{"formula": "gas-phase dissociative electron attachment e⁻ + AlMe2(nBu) → AlMe2 + nBu⁻", "xc": "PBE0-D3(BJ)//ωB97X-D3(BJ)", "remark": "not checked against measurements", "thermodynamic threshold energy at 0 K [eV]": 3.35}
{"formula": "Si(111), with one OH on each top Si atom", "case": "recoil ejection of Si(OH) from the surface, T = 0 K, supercell area 1.15 nm², one trajectory following a 7.871 eV outward normal recoil of the whole Si(OH) species, with its Si atom 2.15 Å deeper than the topmost atom and 3 Si–Si bonds to the surface", "xc": "r2SCAN molecular dynamics", "restoring force on Si(OH) at 8.8 fs [eV/Å]": 3.36, "restoring force on Si(OH) at 19.3 fs [eV/Å]": 4.67, "restoring force on Si(OH) at 31.3 fs [eV/Å]": 2.98, "restoring force on Si(OH) at 47.8 fs [eV/Å]": 0.92, "restoring force on Si(OH) at 67.3 fs [eV/Å]": 0.92, "restoring force on Si(OH) at 88.3 fs [eV/Å]": 0.49}
{"formula": "H-covered Ge(110)", "case": "reaction Si3H8(g) + H* → Si2H5* + SiH4(g) (exchange with a surface group; the molecule's Si atom gives one of its own H atoms to the leaving group, and takes the surface's) at a surface Ge atom, 1.36 nm² surface cell", "xc": "rev-vdW-DF2//r2SCAN+rVV10", "remark": "not checked against measurements", "E_ads before reaction (negative = bound) [eV]": -0.34, "energy of the separated products relative to the separated reactants [eV]": -0.46, "energy of the adsorbed products relative to the separated reactants, before desorption [eV]": -0.63, "product desorption energy [eV]": 0.17}
{"formula": "oxygen vacancy in Ru(0001)/amorphous Al2O3/Ru(0001) capacitor stack", "case": "in a-Al2O3, 5.5 Å from the outermost atomic plane of the electrode at interface 2, coordinated by 3 Al, 10.5×10¹³ cm⁻²", "xc": "r2SCAN", "remark": "one site in one model; the charge is unsure", "charge state of the defect when the electrode sets the Fermi level [e]": 2}
{"formula": "elementary reaction chain-C6* → CCCC* + C2* on RhAl(110) (Al/Rh termination)", "case": "chain-C6: a chain of bare carbon atoms", "xc": "rev-vdW-DF2", "r‡(C–C), breaking bond [Å]": 1.93, "imaginary frequency of the transition state (magnitude, rigid slab) [cm⁻¹]": 515, "net Bader charge on the adsorbate in the activated complex [e]": -2.56, "zero-point energy correction to the forward activation energy [eV]": -0.06}
{"formula": "a-InGaZnO (In:Ga:Zn = 2:1:1)", "case": "In atom (bonded to 5 O; 3.33 Å from the defect) at interstitial H (charge -1; as H on metal; nearest metals In at 1.9 Å, In at 2.0 Å, Ga at 3.2 Å, Ga at 3.3 Å and In at 3.3 Å)", "xc": "LAK on r2SCAN geometries", "remark": "such values missed their lab check, which had only other elements; a learned potential made the glass; usually not the lowest form at this charge", "¹¹⁵In nuclear quadrupole coupling constant (C_Q) [MHz]": -72}
{"formula": "α-cristobalite SiO2(101) surface with 4.9 single silanol groups per nm²", "case": "B atom (in C6H19BHfN3O2; bonded to 2 O, and to O of the surface) of the adsorbed product of the step B-O-H* + Hf(NMe2)4 → B-O-Hf(NMe2)3* + HNMe2 (earlier: BCl3 binds at O-H and loses Cl as HCl, then H2O replaces the grafted group's Cl with OH, releasing HCl (twice)), 0.61 nm⁻² coverage", "xc": "PBEsol ΔSCF on r2SCAN+rVV10 geometries", "remark": "not checked against measurements; the product may have lower forms; less sure, as electrons probably drifted into a level that the hole pulls down", "B 1s BE shift from B with 3 bonded Cl neighbors in BCl3 vapor [eV]": -1.76}
{"formula": "splitting of surface-bound C2H4 into 2 surface-bound CH2 fragments on silicon-terminated CoSi2(111)", "xc": "harmonic transition-state theory on optB88-vdW//rev-vdW-DF2", "remark": "the same calculation in rev-vdW-DF2 missed its lab check on barriers; the barrier may be too low, as DFT didn't follow the whole path", "log10 k_fwd (s⁻¹) at 200 °C": 6.5, "log10 k_fwd (s⁻¹) at 300 °C": 7.6, "log10 k_fwd (s⁻¹) at 400 °C": 8.4, "common logarithm of the rate constant of the back reaction in s⁻¹ per site, at 300 °C and unit coverages": 6.1, "log10 of the reactive sticking probability at 300 °C": -4.3}
{"formula": "gas-phase reaction Ir(acac)3 + HF → IrF(acac)2 + Hacac", "case": "acac: acetylacetonato", "xc": "transition-state theory on ωB97M-V//PBE0-D3(BJ)", "remark": "not checked against measurements; the saddle lies below the separated products; the barrier from the reactants' complex may be much higher", "log10 of the pseudo-first-order rate coefficient (s⁻¹) at 200 °C under 100 Pa of the co-reactant": -8.5, "log10 of the pseudo-first-order rate coefficient (s⁻¹) at 300 °C under 100 Pa of the co-reactant": -6.5, "log10 of the pseudo-first-order rate coefficient (s⁻¹) at 400 °C under 100 Pa of the co-reactant": -5.0}
{"formula": "a-InGaZnO (In:Ga:Zn = 1:2:1)", "case": "99 O atoms, non-defective cell, melt-quench realization 1", "xc": "r2SCAN", "remark": "not checked against measurements; a learned potential made the glass", "site-to-site standard deviation of the initial-state oxygen 1s core-level shift [eV]": 0.34, "lowest O 1s core-electron binding energy (CEBE) shift from the site average in the initial-state picture [eV]": -0.94, "most positive initial-state O 1s chemical shift from the average binding energy of these oxygen atoms [eV]": 0.74}
{"formula": "monoclinic HfO2", "case": "Te_O defect, charge 0, on the O site with 3 Hf at 2.04 to 2.14 Å, atom: O with 4 Hf at 2.03 to 2.27 Å, 4.4 Å from the defect", "xc": "r2SCAN ΔSCF", "remark": "such values missed their lab check", "O 1s XPS chemical shift vs. the equivalent site in the defect-free crystal [eV]": 0.40, "O 1s core-level binding energy shift relative to the average over O sites in the perfect crystal [eV]": 0.64, "initial-state O 1s binding-energy shift with respect to the corresponding site in the pristine crystal [eV]": 0.37, "final-state contribution to the O 1s core-level shift relative to the same site in the perfect crystal [eV]": 0.03}
{"formula": "Cu adatom on a pseudomorphic monolayer of Ir on Cu(111)", "xc": "PBEsol", "remark": "the same calculation in r2SCAN+rVV10 missed its lab check on metal adatoms; probably depends on the cell's size; the added element's arrangement is assumed", "energy change on adsorbing an isolated atom on the surface (negative if bound) [eV]": -3.358}
{"formula": "hexagonal tungsten carbide (WC)", "sg": "P-6m2", "xc": "PBEsol on rescaled r2SCAN geometries", "remark": "not checked against measurements", "bulk ballistic conductance per unit area along [0001] at 300 K [×10¹⁵ S/m²]": 0.245}
{"formula": "gas-phase reaction CH3CH(CH3)OH → CH3CHCH2 + H2O", "xc": "PBE0-D3(BJ)", "modulus of the imaginary harmonic frequency of the transition structure [cm⁻¹]": 1970, "breaking C-H bond distance at the TS [Å]": 1.385, "breaking C-O bond distance at the TS [Å]": 1.909, "TS O···H distance (bond formation) [Å]": 1.271}
{"formula": "PbHfO3 perovskite", "case": "fully relaxed, space group R3c, pseudocubic a ≤ b ≤ c, single-domain response at constant strain, 0 K", "xc": "r2SCAN+rVV10 with PBEsol's Born charges and ε∞", "remark": "not checked against measurements; seems to include a switch that may be irreversible; the cell is polar, so this may be a frozen ferroelectric's response", "large-signal permittivity along c over ±1 MV/cm": 410, "polarization change ΔP from 0 to 1 MV/cm along the stiffer of the ±c directions [μC/cm2]": 6.11, "stored energy per unit volume at 1 MV/cm applied along c in the stiffer sense [J/cm³]": 2.83, "electric polarisation induced by a 1 MV/cm field in the more polarisable sense of the c axis [μC/cm2]": 66.34, "c-axis energy storage density (ESD) at 1 MV/cm for the softer polarity [J/cm³]": 6.23}
{"formula": "unsupported 5-cation-layer Hf0.5Zr0.5O2 (-111) slab cleaved from the monoclinic P21/c phase", "case": "1 HF adsorbed on each side of the slab per 44 Å² cell, alternating Hf and Zr cation planes", "xc": "r2SCAN+rVV10", "remark": "not checked against measurements; sensitive to the arrangement of H", "mean bond length of F bound to 1 cation (at the face with the lower vacuum level) [Å]": 2.07, "mean Bader charge of F bound to 1 cation (at the face with the lower vacuum level) [e]": -0.79, "mean cation–O bond length for 3-coordinate O on the lower-vacuum-level side [Å]": 2.13, "mean net Bader charge of O with 3 nearest-neighbor cations at the face with the lower E_vac [e]": -1.31, "mean cation–O bond length for 4-coordinate O on the lower-vacuum-level side [Å]": 2.18, "mean net Bader charge of O with 4 nearest-neighbor cations at the face with the lower E_vac [e]": -1.34}
{"formula": "RP-phase Sr3Zr2O7", "case": "(001) film at +2% biaxial strain, space group Cmc21, the ideal Ruddlesden-Popper cell's axes a ≤ b", "xc": "r2SCAN+rVV10", "remark": "not checked against measurements", "mean Zr polar displacement ⟨u_a⟩ [Å]": 0.029, "mean Zr polar displacement ⟨u_b⟩ [Å]": 0.029, "mean polar off-centring of zirconium along the c axis [Å]": 0.000}
{"formula": "monoclinic CuF2", "sg": "P21/c", "xc": "r2SCAN+rVV10//rev-vdW-DF2", "remark": "not checked against measurements; open d shells are described poorly without a U", "Gibbs free energy of formation at 200 °C from solid Cu and F2 gas at 1 bar (harmonic approximation) [eV/atom]": -1.606, "Gibbs free energy of formation at 300 °C from solid Cu and F2 gas at 1 bar (harmonic approximation) [eV/atom]": -1.554, "Gibbs free energy of formation at 400 °C from solid Cu and F2 gas at 1 bar (harmonic approximation) [eV/atom]": -1.503}
{"formula": "adsorbate-free W(110)", "case": "Br atom (bonded to Hf, and to 2 W of the surface; one of 2 alike) of intact adsorbed HfBr4, 0.88 nm⁻² coverage", "xc": "RPBE ΔSCF on r2SCAN+rVV10 geometries", "remark": "its lab check passed, but had no case like this; at best metastable, as a reacted form is lower", "Br 3d5/2 binding energy (referenced to the Fermi level, calibrated to one measured line) [eV]": 69.82}
{"formula": "TaCl5 adsorbed at the fluorinated (10-10) face of wurtzite ZnO, 11.9 F per square nanometre", "case": "non-dissociative adsorption, θ = 0.75 nm⁻²", "xc": "RPBE-D3//r2SCAN+rVV10", "remark": "not checked against measurements; the surface is metastable, as it has a lower form; at best metastable, as a reacted form is lower in r2SCAN+rVV10; a bond of the surface opens", "adsorption energy (negative if bound) [eV]": -1.03}
{"formula": "gas-phase dissociation AsH2(NMe2) → AsH2 + NMe2", "xc": "r2SCAN-D4//ωB97X-D3(BJ)", "remark": "not checked against measurements", "dissociation energy at 0 K [eV]": 2.02}
{"formula": "bare α-Al2O3(0001)", "case": "F atom (bonded to C; F-C 1.33 Å; one of 3 alike) of intact adsorbed hexafluorobutadiene, coverage 0.73 per nm²", "xc": "r2SCAN ΔSCF on r2SCAN+rVV10 geometries", "remark": "its lab check passed, but had no case like this", "F 1s core-electron binding energy (CEBE) from the adsorbate-free substrate's vacuum level on a scale anchored to one measured line [eV]": 692.30}
{"formula": "tetragonal ZrSiO4", "sg": "I41/amd", "case": "H_O defect, Δμ_i = 0 for all elements, relative to the elemental phases", "xc": "r2SCAN with HSE06 band edges", "remark": "not checked against measurements", "defect formation energy E^f for a mid-gap Fermi level [eV]": 4.58, "favoured charge state with the Fermi energy at the middle of the band gap [e]": 1}
{"formula": "polar orthorhombic (Pca21) ZrO2 with Ti on 6.25% of the cation sites", "case": "Zr30Ti2O64 SQS (one configuration), (001) film strained biaxially by -2%, collective polarization reversal, o-t-o path", "xc": "HSE06 on r2SCAN+rVV10 geometries", "theoretical E_gap (at the transition state) [eV]": 4.83}
{"formula": "Si2Cl6 on the Ni/Si-terminated (111) surface of NiSi", "xc": "r2SCAN+rVV10//rev-vdW-DF2", "remark": "the same calculation in rev-vdW-DF2 missed its lab check on binding energies", "harmonic ΔG_ads at 200 °C, 10 Pa [eV]": 0.73, "harmonic ΔG_ads at 300 °C, 10 Pa [eV]": 0.99, "harmonic ΔG_ads at 400 °C, 10 Pa [eV]": 1.24}
{"formula": "hcp Ru(10-10) with one adsorbed Al atom per cell", "case": "cut with its top layer 0.78 Å above the next, 92 Å² surface cell", "xc": "r2SCAN", "remark": "not checked against measurements", "k∥-conserving fraction of electron reflection": 0.71, "fraction of electrons reflected into a different band": 0.55}
{"formula": "zinc-blende SiGe", "sg": "F-43m", "case": "vacancy of Ge next to a vacancy of Si, an ordered alloy, charge -1, spin 1/2, about C1 symmetry, nucleus: Ge with 3 Si at 2.39 to 2.41 Å, with the most spin", "xc": "PBEsol on HSE06 geometries", "remark": "the ground state is unsure; sensitive to the k-mesh", "net unpaired spin inside the atomic Voronoi polyhedron [electrons]": 0.101}
{"formula": "Cl substituting for Ni at the Σ5 (310)[001] symmetric tilt grain boundary in fluorite NiSi2", "case": "substituting on the most open Ni site, one solute atom per 0.92 nm²", "xc": "r2SCAN", "remark": "not checked against measurements; the solute relaxes over 1 Å off that site", "energy of the segregated solute minus that of the solute on a substitutional site in bulk NiSi2 [eV]": -3.21}
{"formula": "the second transition state in the aqueous cleavage of the Si-O bond of Si((CH2)3NH2)(OH)2-OSiH3 (a cluster model of a low-k film or a silane's monolayer) by HF", "case": "3 further explicit waters, etchant at 1 mol/L, associative path; at this point: Si-O breaks", "xc": "ωB97M-V/SMD//B3LYP-D4", "Wiberg bond index of the Si–O bond to the leaving group": 0.22, "central Si atomic charge (IAO) [e]": 1.83, "leaving O atom charge (IAO) [e]": -1.04}
{"formula": "a-InGaZnO4 at a low density of 4.75 g/cm³", "case": "Zn atom (neighbours O at 1.88, 1.91 and 1.96 Å; H at 1.57 Å; nearest metal Ga at 2.86 Å; 1.57 Å from the defect) at interstitial H (charge 0; as H on metal; nearest metals Zn at 1.6 Å, Ga at 3.5 Å, Ga at 4.1 Å, Ga at 4.2 Å and In at 4.4 Å)", "xc": "r2SCAN", "remark": "a learned potential made the glass; the isotropic part lacks core polarization; this form is never the stable one in HSE06", "A_iso(⁶⁷Zn) [MHz]": -68.0, "⁶⁷Zn hyperfine principal value (smallest in magnitude) [MHz]": -45.0, "intermediate-magnitude principal component of the zinc-67 hyperfine interaction [MHz]": -59.0, "largest-magnitude principal value of the ⁶⁷Zn hyperfine tensor [MHz]": -101}
{"formula": "beta-Si3N4", "case": "Ge_Si-H_i, charge 0, spin 1/2, about Cs symmetry, nucleus: N with 3 Si at 1.75 to 1.77 Å, 2.47 Å from the atom with the most spin", "xc": "HSE06", "remark": "this charge is never the stable one", "PAW-sphere p spin population of the atom [electrons]": 0.052}
{"formula": "the reaction Al(CH3CH(CH2)CH3)2(Cp)* → Al(CH3CH(CH2)CH3)(Cp)* + CH3CH(CH2)CH3* on Al/Ni-terminated NiAl(110)", "xc": "harmonic transition-state theory on RPBE//rev-vdW-DF2", "remark": "the saddle has no imaginary mode on a rigid slab; the reactant is unbound in this method, so this means little", "log10 k_fwd (s⁻¹) at 200 °C": 10.2, "log10 k_fwd (s⁻¹) at 300 °C": 10.5, "log10 k_fwd (s⁻¹) at 400 °C": 10.8}